HSEsol predicts that MgZrTiO5 (C2/m) has a theoretical electronic band gap of 4.6 eV.
optPBE-vdW predicts that V2RuIrRh8 (C2/m) has a theoretical electronic band gap of 0.0 eV.
DFT-HSE06 predicts that the LaAuGe (11-20) surface (P-6m2) (4.4 Å film) has a theoretical electronic band gap of 0.0 eV.
SOGGA predicts that the (11-20) surface of Si4C3Sn (R3m) (8.3 Å film) has a theoretical electronic band gap of 0.0 eV.
DFT-r2SCAN predicts that the Ir2PdNi (11-20) surface (R-3m) (5.4 Å film) has a theoretical electronic band gap of 0.0 eV.
DFT-HSE06 predicts that the Co2Pt2Cu (110) surface (Imm2) (6.4 Å film) has a theoretical electronic band gap of 0.0 eV.
DFT-HSE06 gives the (001) surface of Sc4FeBi (C2/c) (7.7 Å film) a theoretical electronic band gap of 0.0 eV.
DFT-r2SCAN predicts that a thin (110)-oriented layer of Y2RuCo (about 7 Å thick) has a theoretical electronic band gap of 0.0 eV.
LDA+SOC predicts that the Y2TeSe (110) surface (P4mm) (8.7 Å film) has a theoretical electronic band gap of 0.0 eV.
DFT-r2SCAN predicts that HgGa4Sb4Te (Cm) (remark: doubtful: the gap is so narrow that the bands may be crossed or inverted) has a theoretical electronic band gap of 0.1 eV.
PBEsol0 gives Ca2La2AlGaS8 (Pm) a theoretical electronic band gap of 3.1 eV.
DFT-HSE06 gives the (100) surface of Mg2ScZn (I4/mmm) (6.8 Å film) a theoretical electronic band gap of 0.0 eV.
BEEF-vdW predicts that Ga2Sn4BiAs (I-4) has a theoretical electronic band gap of 0.0 eV.
PBEsol+D3(BJ) predicts that the (100) surface of GaB4As5 (Imm2) (3.5 Å film) has a theoretical electronic band gap of 1.3 eV.
DFT-PBEsol predicts that a thin (10-10)-oriented layer of RhIn2 (about 13 Å thick) has a theoretical electronic band gap of 0.0 eV.
DFT-HSE06 gives the Zr3MnAl3Si2 (10-10) surface (P-62m) (17.0 Å film) a theoretical electronic band gap of 0.0 eV.
HSE12s+SOC predicts that Tl4InBr5 (I4/m) has a theoretical electronic band gap of 2.3 eV.
DFT-PBEsol predicts that Nb4VIr5 (P4/mmm) has a theoretical electronic band gap of 0.0 eV.
HSEsol predicts that the Fr2MoOCl5 (100) surface (I4mm) (10.9 Å film) has a theoretical electronic band gap of 2.4 eV.
HSE12 predicts that a two-dimensional structure of Si2Te2I (P-1) (4 layers) has a theoretical electronic band gap of 2.3 eV.
DFT-PBEsol gives the CdZn2Se3 (11-20) surface (P3m1) (6.1 Å film) a theoretical electronic band gap of 1.7 eV.
DFT-HSE06 predicts that the CoSnF6 (10-10) surface (R-3) (6.0 Å film) has a theoretical electronic band gap of 3.9 eV.
DFT-HSE06 predicts that the MoCr8 (101) surface (I4/mmm) (5.4 Å film) has a theoretical electronic band gap of 0.0 eV.
DFT-HSE06 gives Ga2Al3PSb3As (C2) a theoretical electronic band gap of 1.2 eV.